PBEsol + transition-state theory with r2SCAN vibrations gives Si surface vacancy on WSi$_2$(112) (C11b, Si-terminated) (surface atoms displaced to the lowest-energy structure found in the as-cut cell) (remark: the same calculation in r2SCAN missed its lab check on pure metals' adatoms; may depend on the cell's size; this form of the face wouldn't be stable in equilibrium; may not be converged with the cell's size) a log10 of the surface mass-transport diffusivity δD in cm³/s at 100 °C (along [11-1], stoichiometric crystal) of -35.3, a log10 of the surface mass-transport diffusivity δD in cm³/s at 300 °C (along [11-1], stoichiometric crystal) of -26.3 and a log10 of the surface mass-transport diffusivity δD in cm³/s at 400 °C (along [11-1], stoichiometric crystal) of -23.8.